First-principles data

Task: estimate the GGA-PBEsol result for vacancy-ordered double perovskite Cs2TeCl6 ((001) in-plane biaxial strain of -2%).
Answer: lowest q = 0 optical phonon frequency ν_opt (minus sign if imaginary) 40.85 1/cm, mean high-frequency relative permittivity 3.474, long-wavelength index of refraction (isotropic average) 1.864 and optical birefringence (extraordinary minus ordinary) -0.003